Compound	System	Functional	Remark	Result
Si(100)-p(2×2) (clean, buckled dimers)	N atom (bonded to 3 C, and to Si of the surface) of intact adsorbed NMe3, coverage 0.85 per nm²	PBEsol ΔSCF on r2SCAN+rVV10 geometries	-	core-level N 1s binding energy (from the vacuum level of the adsorbate-free surface, calibrated to one measured line) 406.39 eV
clean AlN(10-10)	surface N atom (bonded to 4 Al; 0.8 Å below the surface's top heavy atom; one of 6 alike)	PBEsol ΔSCF on r2SCAN+rVV10 geometries	its lab check passed, but had no case like this	core-level N 1s binding energy (from the vacuum level, calibrated to one measured line) 401.90 eV; core-level N 1s binding-energy shift (relative to the substrate's own line) 0.55 eV
TiN(111), with a full layer of O in the places of the next N, and H on one O in three	N atom (in C2H7N, which has no bond to the surface; bonded to H and 2 C) of reacted Sn(NMe2)4 (split into C6H20N3Sn (with H2 from the slab, with no bond to the surface) and C2H7N (with H from the slab, with no bond to the surface)), coverage 1.08 per nm²	r2SCAN ΔSCF on r2SCAN+rVV10 geometries	its lab check passed, but had no case like this; an idealized termination; other products may be lower; the hole is probably overscreened in this small cell	core-level N 1s binding energy (from the Fermi level, calibrated to one measured line) 399.60 eV; core-level N 1s binding-energy shift (relative to the substrate's own line) 2.39 eV; final-state (screening) part of the N 1s shift (relative to the substrate's own line) 2.55 eV
α-quartz SiO2(0001) with 9.7 geminal silanols per nm²	N atom (in C11H25HfN3; bonded to H, 2 C and Hf; donating an H bond to O; N-C 1.47 to 1.48 Å, N-Hf 2.31 Å) of reacted HfCp(NMe2)3 (turned into C11H25HfN3 (with H2 from the slab, on O)), coverage 0.70 per nm²	PBEsol ΔSCF on r2SCAN+rVV10 geometries	its lab check passed, but had no case like this; other products may be lower	core-level N 1s binding energy (from the vacuum level of the adsorbate-free surface, calibrated to one measured line) 405.40 eV
bare Cu(111)	N atom (bonded to 2 H and C, and to Cu of the surface) of intact adsorbed aniline, coverage 1.14 per nm²	r2SCAN ΔSCF on r2SCAN+rVV10 geometries	its lab check passed, but had no case like this	core-level N 1s binding energy (from the Fermi level, calibrated to one measured line) 400.25 eV
Ru(0001), with a quarter layer of O in hcp hollows (2×2)	N atom (in C2H6NSi; bonded to 2 C and Si) of reacted SiH3(NMe2) (split into C2H7NSi (on Ru) and 2 × H (on Ru)), coverage 0.99 per nm²	RPBE ΔSCF on r2SCAN+rVV10 geometries	its lab check passed, but had no case like this; other products may be lower	core-level N 1s binding energy (from the Fermi level, calibrated to one measured line) 398.66 eV
a-Si3N4 with 4.3 NH2/nm² and 4.3 NH/nm²	surface N atom (bonded to 2 H and Si, and to Ti of the adsorbate; donating 2 H bonds to N; 0.8 Å below the adsorbate-free surface's top heavy atom) beside intact adsorbed Ti(NMe2)4, coverage 0.86 per nm²	PBEsol ΔSCF on r2SCAN+rVV10 geometries	its lab check passed, but had no case like this; one small patch, and a learned potential made the glass; the surface is metastable, as it has a lower form; partly dissociated, with a bond stretched by over 18%; a bond of the surface opens	core-level N 1s binding energy (from the vacuum level of the adsorbate-free surface, calibrated to one measured line) 402.39 eV; core-level N 1s binding-energy shift (relative to the substrate's own line) 1.23 eV
metal-insulator-metal stack of monoclinic (010) ZrO2 with (001) TiN electrodes and an additional oxygen dose of 5.5 × 10¹⁴ atoms/cm²	added N atom (bonded to 1 N at 1.37 Å, 2 Ti at 1.97 to 1.98 Å and 1 Zr at 2.31 Å; 0.7 Å outside the electrode's outer plane) at interstitial N (0.7 Å outside the electrode's outer plane) in a stack	PBEsol ΔSCF on r2SCAN geometries	atoms' shifts narrowly missed their lab check; one small model of the interface; includes a wider rearrangement of the stack	core-level N 1s binding energy (from the Fermi level, calibrated to one measured line) 397.51 eV; core-level N 1s binding-energy shift (relative to the mean line inside the electrode without the defect) 0.12 eV; initial-state part of the N 1s shift (relative to the mean line inside the electrode without the defect) -0.19 eV; final-state (screening) part of the N 1s shift (relative to the mean line inside the electrode without the defect) 0.31 eV
clean NiAl(110)	N atom (bonded to 2 C and Si, and to Al of the surface) of intact adsorbed SiH2(NMe2)2, coverage 1.08 per nm²	RPBE ΔSCF on r2SCAN+rVV10 geometries	its lab check passed, but had no case like this	core-level N 1s binding energy (from the Fermi level, calibrated to one measured line) 399.34 eV
pristine Rh(111)	N atom (bonded to 2 C and Ta; one of 2 alike) of intact adsorbed Ta(NMe2)5, coverage 1.01 per nm²	RPBE ΔSCF on r2SCAN+rVV10 geometries	its lab check passed, but had no case like this; at best metastable, as a reacted form is lower; the hole is probably overscreened in this small cell; a charge-transfer final state, so the main line may lie higher	core-level N 1s binding energy (from the Fermi level, calibrated to one measured line) 397.85 eV
clean RuAl(110)	N atom (bonded to 2 C and Zr, and to Ru of the surface; one of 2 alike) of intact adsorbed ZrCp(NMe2)3, coverage 1.00 per nm²	r2SCAN ΔSCF on r2SCAN+rVV10 geometries	its lab check passed, but had no case like this	core-level N 1s binding energy (from the Fermi level, calibrated to one measured line) 398.66 eV
HfO2 (amorphous, 6.7 surface OH per nm²)	N atom (bonded to 2 C and Sn; accepting an H bond from O) of intact adsorbed Sn(NMe2)4, coverage 0.84 per nm²	PBEsol ΔSCF on r2SCAN+rVV10 geometries	its lab check passed, but had no case like this; one small patch, and a learned potential made the glass; at best metastable, as a reacted form is lower; a bond of the surface opens	core-level N 1s binding energy (from the vacuum level of the adsorbate-free surface, calibrated to one measured line) 403.30 eV